Computed values

Task: estimate the PBEsol on r2SCAN geometries result for Rh substituting for Ni in amorphous Ni$_{60}$Nb$_{40}$ (averaged over sites) (remark: the same calculation in r2SCAN missed its lab check; a learned potential made the glass; only 2 sites gave a value; sites were chosen for an easy hop of the host's atom).
Answer: activation energy of the vacancy hop relative to Ni's own (barrier difference less binding) -0.13 eV

Q: What does RPBE on r2SCAN geometries give for Ir substituting for Ni in amorphous Ni$_{50}$Zr$_{50}$ (averaged over sites) (remark: the same calculation in r2SCAN missed its lab check; a learned potential made the glass; only 2 sites gave a value; sites were chosen for an easy hop of the host's atom)?
A: The activation energy of the vacancy hop relative to Ni's own (barrier difference less binding) is -0.07 eV.

Task: estimate the PBEsol on r2SCAN geometries result for Mo substituting for Ni in amorphous Ni$_{55}$W$_{45}$ (averaged over sites) (remark: the same calculation in r2SCAN missed its lab check; a learned potential made the glass; only 1 site gave a value; sites were chosen for an easy hop of the host's atom).
Answer: activation energy of the vacancy hop relative to Ni's own (barrier difference less binding) -0.24 eV

Task: estimate the PBEsol on r2SCAN geometries result for Ru on Ni's site in amorphous Ni50Ta50 (mean over sites) (remark: the same calculation in r2SCAN missed its lab check; a learned potential made the glass; only 2 sites gave a value; sites were chosen for an easy hop of the host's atom).
Answer: activation energy of the vacancy hop relative to Ni's own (barrier difference less binding) -0.35 eV

Task: estimate the DFT-r2SCAN result for Ir substituting for Ni in amorphous Ni$_{55}$W$_{45}$ (averaged over sites) (remark: this method missed its lab check; a learned potential made the glass; sites were chosen for an easy hop of the host's atom).
Answer: activation energy of the vacancy hop relative to Ni's own (barrier difference less binding) 0.05 eV

Task: estimate the RPBE on r2SCAN geometries result for Cu on Ni's site in amorphous Ni60Nb40 (mean over sites) (remark: the same calculation in r2SCAN missed its lab check; a learned potential made the glass; only 2 sites gave a value; sites were chosen for an easy hop of the host's atom).
Answer: activation energy of the vacancy hop relative to Ni's own (barrier difference less binding) -0.14 eV

Task: estimate the RPBE on r2SCAN geometries result for Al substituting for Ni in amorphous Ni$_{50}$Ta$_{50}$ (averaged over sites) (remark: the same calculation in r2SCAN missed its lab check; a learned potential made the glass; only 2 sites gave a value; sites were chosen for an easy hop of the host's atom).
Answer: activation energy of the vacancy hop relative to Ni's own (barrier difference less binding) 0.25 eV

Q: What does RPBE on r2SCAN geometries give for Cu on Ni's site in amorphous Ni50Ta50 (mean over sites) (remark: the same calculation in r2SCAN missed its lab check; a learned potential made the glass; only 2 sites gave a value; sites were chosen for an easy hop of the host's atom)?
A: The activation energy of the vacancy hop relative to Ni's own (barrier difference less binding) is 0.01 eV.

Q: What does PBEsol on r2SCAN geometries give for W substituting for Ni in amorphous Ni$_{50}$Ta$_{50}$ (averaged over sites) (remark: the same calculation in r2SCAN missed its lab check; a learned potential made the glass; only 1 site gave a value; sites were chosen for an easy hop of the host's atom)?
A: The activation energy of the vacancy hop relative to Ni's own (barrier difference less binding) is 0.23 eV.